Computed values

orthorhombic sodium thiophosphate (Pmn21, No. 31) | r²SCAN+D3(BJ) (remark: doubtful: it includes the strain energy of another functional's geometry) | formation energy: -1.05 eV/atom
orthorhombic Sn2GaIn2Mg (Ibam, No. 72) | r2SCAN meta-GGA | formation energy: 0.01 eV/atom
triclinic AuK2I3Br2 (P-1, No. 2) | BEEF-vdW (remark: doubtful: it includes the strain energy of another functional's geometry) | formation energy: -1.03 eV/atom
rhombohedral AlGa3BSb5 (R3m, No. 160) | r2SCAN meta-GGA | formation energy: -0.02 eV/atom
monoclinic V2ZrSe4 (Cm, No. 8) | GGA-PBEsol | formation energy: -0.95 eV/atom
SnB2MoO6 (R-3) | OFR2 (remark: doubtful: it includes the strain energy of another functional's geometry) | formation energy: -1.93 eV/atom
cubic Cu4Cd3GeBi4 (P-43m, No. 215) | rSCAN (remark: doubtful: it includes the strain energy of another functional's geometry) | formation energy: 0.13 eV/atom
orthorhombic ZnMgPI (Pmm2, No. 25) | MACE-MPA-0 (machine-learned potential) | formation energy: -0.60 eV/atom
Mn3Fe9Co2Ni (Cm) | r2SCAN meta-GGA (remark: doubtful) | formation energy: 0.08 eV/atom
TiWIr6 (P-6m2) | HSE06 hybrid DFT | formation energy: -0.68 eV/atom
orthorhombic IrCo3Mo4 (Pmm2, No. 25) | r2SCAN meta-GGA | formation energy: 0.06 eV/atom
rhombohedral Hf3Te2Se (R32, No. 155) | PET-OMat-S (machine-learned potential) | formation energy: -0.79 eV/atom
monoclinic Zn3Ni2Nb2 (C2/m, No. 12) | GGA-PBEsol | formation energy: -0.15 eV/atom
CsCl-type indium monoselenide | RPA@r²SCAN | formation energy: -0.27 eV/atom; vs measured: InSe (rhombohedral, R3m): formation enthalpy = -118 kJ/mol (298 K)
GdY2Zn6Al6 (Fmmm) | HSE06 hybrid DFT | formation energy: -0.44 eV/atom
rhombohedral ordered Hf0.75Ti0.25S2 (R-3m, No. 166) | r²SCAN+D3(BJ) | formation energy: -1.80 eV/atom